First-principles data

Task: estimate the PBEsol result for zinc blende magnesium selenide (F-43m, No. 216) (ε_biax = +2.25% in the (111) plane) (remark: without LO-TO splitting).
Answer: highest-frequency Γ mode without LO–TO splitting 261 1/cm